First-principles data

Bi₂I₂STe, Br-for-I substitution (site 2 of 2) in a sheet, site fraction 1/12 / MGGAC (remark: doubtful) / IP: 6.67 eV
AgAuH₆Rb₂(100) surface (space group I4/mmm), t_film = 8.7 Å / WC / IP: 4.82 eV
Ac₄Cl₅Co(100) surface (space group Immm), t_film = 8.0 Å / DFT-HSE06 (remark: doubtful: this k-mesh is coarse for a metal) / IP: 2.76 eV
BrK₃O(100) surface (space group P4/mbm), t_film = 18.2 Å / HISS / IP: 2.58 eV
scheelite-type ScVO4 (space group I41/a), (001) surface, 10.5 Å film / DFT (LDA) / IP: 8.12 eV
Ba₂Cu₂O₃(100) surface (space group C2/m), t_film = 12.9 Å / DFT-HSE06 / IP: 4.39 eV
GeSiSn₂(010) surface (space group Pm), d_slab = 14.8 Å, hydrogen termination / DFT-HSE06 / IP: 4.69 eV
Cd₄S₄TeZn(112̄0) surface (space group R3m), t_film = 8.3 Å / DFT-r2SCAN / IP: 5.86 eV
SnSe, sheet / BLYP / IP: 3.83 eV
B₃InN₄(112̄0) surface (space group P3m1), t_film = 6.9 Å / HSE12s (remark: doubtful: this k-mesh is coarse for a metal) / IP: 5.37 eV
K₂Li₂SnTe₄, (110) film, thickness ≈ 9 Å, indices referred to the ordered cell, S substituted for the outermost Te / N12-SX / IP: 5.72 eV
CsK2AsO4 (space group I-42m), (100) surface, 9.6 Å film / HSE03 / IP: 6.06 eV
Sr2Sn, (001) film, about 10 Å thick / DFT-HSE06 / IP: 2.65 eV
CrI₆LiRb₂(101̄0) surface (space group P3̄m1), t_film = 20.5 Å / HISS / IP: 6.18 eV
CdSTe₂Zn₂(100) surface (space group I4̄m2), t_film = 6.3 Å / DFT-r2SCAN / IP: 5.33 eV
ScSbTe (space group Pnma), (001) surface, 14.5 Å film / BEEF-vdW / IP: 4.80 eV